First-principles data

Compound, Space group, Method, Remark, Photon energy at which absorption reaches 1 per μm [eV]
monoclinic Ba2CuTeO6, C2/m, "r2SCAN+U with independent particles and r2SCAN+U's gap, where absorption reaches 1 per μm", "by direct transitions alone, 0.24 eV above the indirect gap", 2.09